O vacancy near the interface of SiO2 on the ±c polar faces of 4H-SiC, 5.6 Å into the amorphous SiO2 from interface 2, the C face, (000-1), of 4H-SiC against SiO2, total charge 0, reaction: Si-Si + H2O → Si-OH + H-Si / r2SCAN+rVV10 (remark: one path at one site in one model; an end point may not be fully relaxed; not checked against measurements) / energy of the initial state relative to the neutral site alone and H2O in the gas -0.29 eV / energy of the transition state relative to the neutral site alone and H2O in the gas 1.59 eV / energy of the final state relative to the neutral site alone and H2O in the gas -1.59 eV
an O vacancy near the interface of GeO2 on Ge(001) (model 2), 1.5 Å into the Ge from interface 1, total charge 0, reaction: Ge-Ge + H2O → Ge-OH + H-Ge / r2SCAN+rVV10 (remark: one path at one site in one model; not checked against measurements) / energy of the initial state relative to the neutral site alone and H2O in the gas -0.70 eV / energy of the transition state relative to the neutral site alone and H2O in the gas 1.42 eV